Simulation summary

bare Cu(111), bis(ethylcyclopentadienyl)ruthenium adsorbed on a full inhibitor layer of acetic acid (bound by AcOH → C2H3O2* + ½ H2; 6.7 per nm²), less one molecule per cell,, 1.48 nm² cell by r²SCAN+rVV10 => d_min(C_molecule–H_inhibitor) 2.47 Å, precursor Ru height above the top non-hydrogen atom of the undisturbed layer 2.6 Å, net QTAIM (Bader) charge of the adsorbed species 0.02 e
pristine Ru(0001), tricarbonyl(trimethylenemethane)ruthenium adsorbed on a full inhibitor layer of ethanethiol (bound by EtSH → C2H5S* + ½ H2; 6.3 per nm²), less one molecule per cell,, simulation cell cross-section 1.57 nm² by r²SCAN+rVV10 => d_min(C_molecule–H_inhibitor) 2.74 Å, precursor Ru height above the top non-hydrogen atom of the undisturbed layer 3.2 Å, net QTAIM (Bader) charge of the adsorbed species -0.01 e
pristine Mo(110), tricarbonyl(trimethylenemethane)ruthenium adsorbed on a full inhibitor layer of butanal (bound by butanal → C4H7O* + ½ H2; 5.9 per nm²), less one molecule per cell,, simulation cell cross-section 1.54 nm² by r²SCAN+rVV10 => d_min(C_molecule–H_inhibitor) 2.71 Å, precursor Ru height above the top non-hydrogen atom of the undisturbed layer 2.5 Å, net QTAIM (Bader) charge of the adsorbed species -0.02 e
bare W(110), bis(ethylcyclopentadienyl)ruthenium adsorbed on a full inhibitor layer of (dimethylamino)trimethylsilane (bound by SiMe3(NMe2) → SiC5H14N* + ½ H2; 2.0 per nm²), 1.48 nm² cell by r²SCAN+rVV10 => d_min(C_molecule–H_inhibitor) 2.50 Å, precursor Ru height above the top non-hydrogen atom of the undisturbed layer 2.6 Å, net QTAIM (Bader) charge of the adsorbed species 0.00 e
a-Al2O3 with a surface OH coverage of 7.2 per nm², dicarbonyl(methylcyclopentadienyl)(nitrosyl)molybdenum adsorbed on a full inhibitor layer of acetylacetone (enol) (bound by Hacac + OH* → C5H7O2* + H2O; 3.6 per nm²), simulation cell cross-section 1.11 nm² by r²SCAN+rVV10 (remark: one patch of a glass that a learned potential made; the slab has a lower form) => d_min(C_molecule–H_inhibitor) 2.68 Å, precursor Mo height above the top non-hydrogen atom of the undisturbed layer 2.4 Å, net QTAIM (Bader) charge of the adsorbed species -0.01 e